DFT results

Crystal	Case	Theory	Result
4H-SiC	Sc-Ti pair (Sc_Si–Ti_Si)	hybrid DFT (HSE06)	binding energy (positive if they attract) (Sc_Si(0) + Ti_Si(0) → Sc_Si–Ti_Si(0)) 0.09 eV; binding energy (positive if they attract) (Sc_Si(-1) + Ti_Si(0) → Sc_Si–Ti_Si(-1)) 0.13 eV
cubic double perovskite Ba2YTaO6	(111) surface, a half-occupied layer of Y termination above BaO3	DFT (r2SCAN)	outer atoms move out from slab middle (Y) -0.21 Å